Calculated properties

We ran HSE06 on Mn₂SbN (P6̄m2) (remark: not the ground state) and found that its net magnetic moment μ is 2.36 μ_B/atom.
We ran r2SCAN on Nb₃Si₅C₈ (P3m1) (+1.2% uniaxial strain along [1-100]) and found that its average volume per atom is 11.9 Å³ per atom.
We ran SCAN on chalcopyrite magnesium silicon arsenide (-3% biaxial strain in the (100) plane) and found that its average volume per atom is 22.5 Å³ per atom.
When SiGeC₂ (P3m1) (at 2 GPa) is calculated with SevenNet-l3i5 (machine-learned potential), the average volume per atom is 11.2 Å³ per atom.
We ran PBEsol+DMFT on Lu₃RuGa₂Zn₃ (P6̄2m) and found that its largest screened d-shell local moment in the paramagnetic phase is 0.115 μ_B, its largest instantaneous d-shell magnetic moment is 1.395 μ_B and its mass enhancement m*/m is 1.044.
We ran SevenNet-0 (machine-learned potential) on AlSnO₃ (P3̄1m) and found that its elastic modulus C44 is 7.34 GPa, its Poisson's ratio (Hill) is 0.366, its longitudinal acoustic velocity (polycrystalline average) is 5.510 km/s, its transverse acoustic velocity vT in polycrystalline form is 2.530 km/s and its Debye characteristic temperature from elastic data is 349.8 K.
When Sn₃S₃Se₂Te (P3m1) (+0.8% biaxial strain in the (0001) plane) is calculated with r2SCAN+D3(BJ), the strain energy is 1.332 meV/atom and the avg. in-plane stress (+ = tension) is 1.019 GPa.
We ran r2SCAN on MoAu₂ (Immm) and found that its calculated density is 16.36 g/cc, its average distance from each atom to its closest neighbor is 2.783 angstrom, its lattice parameter a is 2.793 angstrom, its b-axis lattice constant is 4.178 angstrom, its unit-cell edge length c is 8.521 angstrom and its mean distance d_avg of the 12 nearest atoms from the Au site is 2.866 angstrom.